DFT results

Calculations on InBAl₂N₄ (Cm) with DFT (PBEsol) yield a density of 4.739 g/cm3, a mean NN distance of 1.762 Å, an a of 11.08 Å, a length of lattice vector b of 3.075 Å, a unit-cell edge length c of 5.425 Å and a ∠(a, c) of the conventional cell of 116.7 deg.